DFT results

Formula & Symmetry & System & Theory & Remark & Surface energy σ [J/m^2] \\
\hline
RbCa2Au4 & Immm & (110) surface & DFT-r2SCAN & - & 0.50 \\
HgIn$_{6}$Te$_{4}$ & P$\bar{1}$, triclinic & (01$\bar{1}$)-oriented surface & r2SCAN+rVV10 & - & 0.41 \\
ZnIn$_{2}$As$_{2}$Te & P3m1, trigonal & (11$\bar{2}$0)-oriented surface & r2SCAN+rVV10 & - & 0.62 \\
Cs$_{2}$Cu$_{2}$MgI$_{3}$Br$_{3}$ & P2$_{1}$/m, monoclinic & (101)-oriented surface & r2SCAN+rVV10 & - & 0.14 \\
Ca$_{4}$La$_{6}$IrPd$_{39}$Al$_{10}$ & Pmm2, orthorhombic & (100)-oriented surface & DFT-r2SCAN & - & 1.36 \\
Ba$_{3}$SnSi$_{3}$Se & Pnma, orthorhombic & (211)-oriented surface & r2SCAN+rVV10 & - & 0.53 \\
Ti$_{5}$Ga$_{2}$ & P2$_{1}$/m, monoclinic & (21$\bar{3}$)-oriented surface & DFT-PBEsol & - & 2.00 \\
KTcO$_{4}$ & Pbcn, orthorhombic & (111)-oriented surface & r2SCAN+rVV10 & - & 0.26 \\
Tm2InSi2 & P4/mbm & (301) surface & DFT-r2SCAN & - & 1.11 \\
Ni$_{3}$InN & Cmcm, orthorhombic & (130)-oriented surface, spin polarization neglected & DFT-r2SCAN & - & 0.77 \\
Ir$_{3}$Si$_{2}$ & P$\bar{3}$m1, trigonal & (0001)-oriented surface & DFT-r2SCAN & - & 2.21 \\
Sc6Al2N & Fm-3m & (110) surface & DFT-r2SCAN & - & 1.57 \\
Ag$_{2}$MgHf$_{3}$Se$_{8}$ & R$\bar{3}$m, rhombohedral & (01$\bar{1}$5)-oriented surface & DFT-r2SCAN & may be polar & 0.48 \\
Mo$_{5}$N$_{6}$ & P6$_{3}$/mcm, hexagonal & (11$\bar{2}$0)-oriented surface & DFT-r2SCAN & - & 2.16 \\
ScW$_{2}$N$_{4}$ & P$\bar{3}$m1, trigonal & (0001)-oriented surface & DFT-r2SCAN & - & 0.05 \\
Ti$_{9}$C$_{4}$O$_{2}$ & P$\bar{3}$c1, trigonal & (0001)-oriented surface & DFT-r2SCAN & - & 2.32 \\